First-principles data

GGA-PBEsol gives rutile-type ZrO2 (P4_2/mnm, No. 136) an energy of formation of -3.45 eV per atom. Experiment gives ZrO2 (baddeleyite, P21/c) a formation enthalpy of -1097.5 kJ/mol, or -3.7915 eV/atom (298.15 K). r²SCAN gives Zr2CTe (P63/mmc) an energy of formation of -1.05 eV per atom. r2SCAN+rVV10 gives AlCaGe (P-6m2, No. 187) an energy of formation of -0.53 eV per atom. r2SCAN+rVV10 gives NbO2I (C2/c, No. 15) (without spin polarization) an energy of formation of -2.23 eV per atom. r²SCAN gives Zn2CuRh (Fm-3m, No. 225) an energy of formation of -0.31 eV per atom. r2SCAN+rVV10 gives Rh2La2I (P6_3/mmc, No. 194) an energy of formation of -1.02 eV per atom. r²SCAN gives LuHS (P-6m2, No. 187) an energy of formation of -1.70 eV per atom. r2SCAN+rVV10 gives MgC2O4 (P2_1/c, No. 14) an energy of formation of -1.81 eV per atom. In experiments on MgC2O4 (phase not stated), the formation enthalpy is -1269 kJ/mol (298 K). r²SCAN predicts that Th2Au3N2 (I4/mmm) has an energy of formation of -1.12 eV per atom. r2SCAN+rVV10 gives NaKC6Cl (R3m, No. 160) an energy of formation of -0.50 eV per atom. GGA-PBE gives LiLa2N7 (P-1, No. 2) an energy of formation of -0.41 eV per atom. r²SCAN predicts that Sc2WO6 (Pnma) has an energy of formation of -3.16 eV per atom.